First-principles data

* SrSnZnSb2 (space group Cmc21): MS-PBEl DOS near E_F (about ±0.4 eV) 0.156 states/eV per atom
* Pd5In2Ge(100) slab (space group Pbam), 5.6 Å film: rev-vdW-DF2 DOS near E_F (about ±0.2 eV) 0.439 states/eV per atom
* SnSiGe2 (space group Pmc21): hybrid DFT (HSE06) calculated largest energy gap near the Fermi level 0.356 eV, calculated ε(lowest unoccupied) − ε(highest occupied) 0.356 eV
* Sn3AsTe2(001) slab (space group C2/m), 19.7 Å film: DFT (r2SCAN) WF 4.68 eV
* AlAsSe3 (space group C2/m), neutral Al vacancy, 30-atom cell: r2SCAN+D3(BJ) mean outward displacement of first-shell atoms from the defect site 0.266 angstrom, largest displacement of a host atom 0.812 angstrom
* Au3Sn3Bi (space group R-3): DFT-PBEsol K_0 69 GPa
* Pb3STeSe (space group C2): TPSSh calculated energy gap 0.77 eV
* YLuO3 (space group Pnma): DFT-PBEsol E_f -3.59 eV atom⁻¹
* Te2SeO7 (space group Pmn21), sheet, 1 layer: HSE06+D3(BJ) IP 9.14 eV
* Sc8GaB18 (space group R-3m), far pair: DFT-PBEsol DOS near E_F (about ±0.4 eV) 0.271 states/eV per atom, binding energy E_b of the defect pair (negative for attraction) 0.184 eV
* Ti2NbSn (space group P42/mmc): DFT (LDA) DOS near E_F (about ±0.4 eV) 1.420 states/eV per atom
* SrLaNiO4 (space group I4mm), (100) surface, 7.6 Å film: hybrid DFT (HSE06) net spin moment 0.14 μ_B/atom